According to PBEsol, V at the Σ11 (113)[11̄0] symmetric tilt grain boundary of fcc Rh (Γ = 1/0.84 atoms/nm²) (remark: the same calculation in r2SCAN missed its lab check) has an energy change on moving the solute from a substitutional site in bulk Rh to the most stable segregation site of -0.04 eV.

According to r2SCAN, Re at the coincidence interface of Rh(111) with Ti-terminated TiN(111) (one solute atom per 1.00 nm², matched at 16:13 surface cells, rotated by 13.9°, TiN strained by -0.4% and -0.4%) (remark: not checked against measurements; an idealized interface, with no sites tried inside the TiN) has an energy change on moving the solute from a substitutional site in bulk Rh to the most stable segregation site of 0.24 eV.